Computed values

The band of the antisymmetric C-H stretch of CH3 bonded to three Ru (2 modes per cell) at the reacting site after the step NMe2* → NMe* + CH3* (earlier: NMe2 is adsorbed alone) on clean (0001) surface of ruthenium (1.0 nm² per periodic cell) was studied in rev-vdW-DF2 (remark: not checked against measurements; the product may have lower forms), where its infrared intensity (per cell, field normal to the surface) equals 0.1 km/mol.
Within HSE06 on r²SCAN geometries, a Zn atom (bonded to 4 O; 3.99 Å from the defect) at interstitial H (charge -1; as H on metal; nearest metals Zn at 1.7 Å, Ga at 1.7 Å, Ga at 3.2 Å, Ga at 3.3 Å and Ga at 3.4 Å) in amorphous Ga-Zn oxide (Ga:Zn = 2:1) (remark: such values missed their lab check; a learned potential made the glass; usually not the lowest form at this charge; includes a lasting rearrangement of the glass) is found to have a quadrupole coupling C_Q of ⁶⁷Zn of 20.9 MHz.
Zn at the Σ5 (310)[001] symmetric tilt grain boundary of Al (fcc) (dopant on Al site, 0.99 dopant atoms/nm²) was studied in DFT-r2SCAN, where its shortest Zn-Al distance equals 2.51 Å and its expansion normal to the boundary, relative to the clean one equals -0.02 Å.
Within DFT-PBEsol, the band of the C-C stretch of C bonded to three C and Ru (mixed with the antisymmetric deformation of CH3 bonded to C; one mode per cell) at the reacting site after the step Ru(dmbd)(CO)3 → Ru(dmbd)(CO)2* + CO* (dmbd = 2,3-dimethylbutadiene) on clean (110) surface of tungsten (1.1 nm² per periodic cell) (remark: the product may have lower forms) is found to have a mean length of the stretching bonds of 1.436 Å.